Computed values

crystal  case  method  remark  log₁₀ K_bind (25 °C)
aqueous complexation of [Hg(C₂H₈N₂)(H₂O)₃]²⁺ by C₂H₈N₂ yielding [Hg(C₂H₈N₂)₂]²⁺ + 3 H₂O  ligand, in any protonation state: ethylenediamine  DLPNO-CCSD(T)/CBS//B3LYP-D4 plus ωB97M-V/SMD solvation with no outer waters  the same calculation in ωB97M-V/SMD missed its lab check; the method's mean absolute error on like measurements is 9.5 log units  20.1
aqueous-phase ligand exchange [Sc(H₂PO₄)(H₂O)₅]²⁺ + H₂PO₄⁻ → [Sc(H₂PO₄)₂(H₂O)₄]⁺ + H₂O  ligand, in any protonation state: phosphate  ωB97M-V/C-PCM//B3LYP-D4 with no outer waters  the same calculation in ωB97M-V/SMD missed its lab check  15.7